DFT results

[RPBE] orthorhombic hafnium aluminum nitride Hf3AlN in Cmcm, No. 63, (130) face: E_ads(N) from RPBE = -2.45 eV